[GGA-PBEsol] La₃Al₃TlSn₂ (No. 8): average volume per atom = 26.2 A^3/atom
[EAM (force field)] Fe3CoPtNi (Amm2): average volume per atom = 11.6 A^3/atom
[MACE-MPA-0 (machine-learned potential)] pyrochlore Lu₂Sn₂O₇: average volume per atom = 12.5 A^3/atom
[GGA-PBEsol] LaScCo₂GeSi (No. 44): average volume per atom = 17.7 A^3/atom
[MACE-MPA-0 (machine-learned potential)] Ni₂AuCu (No. 99): average volume per atom = 13.1 A^3/atom
[GGA-PBEsol] VCrMoMn₃ (No. 139): average volume per atom = 11.7 A^3/atom
[r²SCAN] Sr₂PdLiAs₂ (No. 38): average volume per atom = 23.6 A^3/atom
[GGA-PBEsol] Hf3Cu (P4/mmm): average volume per atom = 18.9 A^3/atom